Calculated properties

| Formula | Symmetry | Method | Crystallographic density Dx [g cm⁻³] |
|---|---|---|---|
| Ba2 Co1 O4 | Pnma | r2SCAN+U | 5.61 |